DD-RSH-CAM run on InAl₃P₄ (space group P4̄3m), Pd-for-In substitution (Pd_In), alloy with ordered site occupancies finished: emission FWHM at 300 K for electron capture in charge state 0 = 0.27 eV